Calculated properties

compound  system  method  remark  reactive adsorption energy from the gas (negative if exothermic) [eV]
atomic H adsorbed on Si(111), with one H on each top Si atom  coverage 0.87 per nm², reacted: H2 (with H from the surface, unbound)  HSE06-D3//r2SCAN+rVV10  not checked against measurements; other products may be lower  -1.15
BF3 adsorbed on amorphous SiO2 with 4.1 OH per nm²  coverage 0.69 per nm², reacted: split into BF2 (on O) and F (on Si), 1 B-F bond opened  HSE06-D3//r2SCAN+rVV10  the same calculation in r2SCAN+rVV10 missed its lab check; one small patch, and a learned potential made the glass; the surface is metastable, as it has a lower form; other products may be lower  -1.34